First-principles data

Calculations on monoclinic Ag5Hg4P8Cl5 (space group C2/m, No. 12) with a photodiode's simulation (drift-diffusion, with HSE06's gap and carriers and r²SCAN+rVV10's spectrum) (remark: for evenly absorbed light, since the calculation absorbs none) yield a photodetector bandwidth of 2.91 GHz and a J_sat of 2333.2 A/cm². Calculations on rhombohedral Sr3Sb2Te2S4 (space group R-3m, No. 166) with a photodiode's simulation (drift-diffusion, with HSE06's gap and AMSET on r²SCAN's bands) yield a photodetector bandwidth of 8.74 GHz, a bandwidth-efficiency product of 8.74 GHz, a J_sat of 3721.5 A/cm² and a quantum efficiency under 405 nm illumination of 100 %.